the reaction MoO(CH2CHCH2)* → MoO* + CH2CHCH2* on Mo(110); optB88-vdW//rev-vdW-DF2 (remark: this method puts whole depositions too far uphill); reaction energy with each species adsorbed separately: 0.45 eV
otherwise clean germanium(001)-2×1 with one arsenic atom bonded to the first atom as its dimer partner, reaction H* + H* → H2(g) (recombinative desorption) at neighbouring atoms of two dimers in one row (Ge-H and Ge-H), 2.56 nm² supercell; transition-state theory on rev-vdW-DF2//r2SCAN+rVV10 (remark: r2SCAN+rVV10 missed its lab check on barriers); log10 of k in 1/s for the activated step at a temperature of 300 °C: 2.3; log10 of k in 1/s for the activated step at a temperature of 400 °C: 3.9; log10 of k in 1/s for the activated step at a temperature of 500 °C: 5.2
gaseous Cr(PF3)3, name: tris(trifluorophosphine)chromium; binary-encounter-Bethe (BEB) theory on Hartree-Fock orbitals with an ωB97M-V threshold (remark: not checked against measurements; Hartree-Fock's electronic state may differ from DFT's; a ground state's spin is unsure); peak electron-impact TICS: 18.1 Å²; peak position of the electron-impact ionization cross section: 112 eV
F⁻ attack on a Si(OSiH3)(OH)F-OSiH3 cluster representing SiO2 with Si–O bond rupture in aqueous medium, 1 M etchant, 3 more waters treated explicitly, associative channel; r2SCAN-D4/SMD//B3LYP-D4 (remark: this method missed its lab check); Gibbs energy of activation at 25 °C taken as the largest increase from the reactants or any preceding minimum: 57.3 kJ mol⁻¹; base-10 logarithm of the per-bond Eyring rate in s⁻¹ at 25 °C and an etchant concentration of 1 mol L⁻¹: 2.8
silanol-terminated SiO2 (α-cristobalite, (101) face) with 4.9 single ≡Si–OH sites per nm², Cl atom (in Cl3HHfLaO2; bonded to Hf and La) of the adsorbed product of the step La-O-H* + HfCl4 → La-O-HfCl3* + HCl (earlier: LaCp3 binds at O-H and loses Cp as CpH, then H2O replaces the grafted group's Cp with OH, releasing CpH (twice)), adsorbed at an areal density of 0.61/nm²; r2SCAN+rVV10 (remark: the product may have lower forms); length of the Cl–Hf bond: 2.46 Å; length of the Cl–La bond: 3.04 Å; Δz above the uppermost heavy atom of the adsorbate-free surface: 3.3 Å
gaseous LaF; PBE0-D3(BJ); R(La-F), central atom-ligand: 2.025 Å; IAO atomic charge at the La centre: 0.42 e; q(La) of the central atom from Bader analysis: 0.74 e
interstitial H in amorphous In-Ga oxide (In:Ga = 1:5), mean over sites; r²SCAN (remark: a learned potential made the glass; not checked against measurements; the RPA puts such levels lower in energy); (+1/-1) CTL below the CBM (hydridic H only at charge -1): -0.69 eV
amorphous In-Ga-Zn oxide (In:Ga:Zn = 1:1:4), O atom (bonded to 1 Ga and 3 Zn; 3.90 Å from the defect) at an O vacancy holding one H (charge +1; as H on metal; the missing O was bonded to 4 Zn; nearest metals Zn at 2.0 Å, Zn at 2.0 Å, Zn at 2.0 Å, Zn at 3.0 Å and Zn at 3.4 Å); LAK on r2SCAN geometries (remark: such values missed their lab check; a learned potential made the glass); ¹⁷O QCC (C_Q): -2.46 MHz
indium phosphide (InP) in F-43m, cubic, tin on an indium site at a coherent twin boundary (CTB) on (111), rotation twin, q = +1, ΔE = E(defect at twin) − E(defect in bulk on the polar fault's lower-energy side); HSE06 on r2SCAN geometries (VASP) (remark: not checked against measurements; uncertain by about 0.005 eV from the potential step across the fault); E_site (hexagonal stacking, 1.3 Å from the fault midplane toward the anion face): 0.017 eV; E_seg (cubic stacking, 2.1 Å from the fault midplane toward the cation face): -0.002 eV
clean GaP(001)-2×4 with mixed dimers, reaction GaCl(g) → GaCl* (adsorption of a growth species), cell area 2.36 nm²; HSE06-D3(BJ)//r2SCAN+rVV10 (remark: not checked against measurements; a bond of the slab itself opens); adsorption energy (negative if bound): -1.41 eV
gaseous bis(1-dimethylamino-2-methyl-2-propoxo)tin (Sn(dmamp)2), Sn atom (bonded to 2 O and 2 N), isolated molecule; RPBE ΔSCF on r2SCAN+rVV10 geometries; core-level Sn 3d5/2 binding-energy shift (relative to Sn bonded to 4 C in gaseous SnMe4): -0.62 eV
zinc-blende Si0.5Ge0.5 in F-43m, cubic, sulfur incorporated on the silicon sublattice (S_Si), chemically ordered alloy, total spin moment of 0 μ_B in the +2 charge state and 1 μ_B in the +1 charge state; HSE06; (2+/+) thermodynamic transition level above the valence band edge: 0.42 eV; (2+/+) thermodynamic transition level below the conduction band edge: 0.68 eV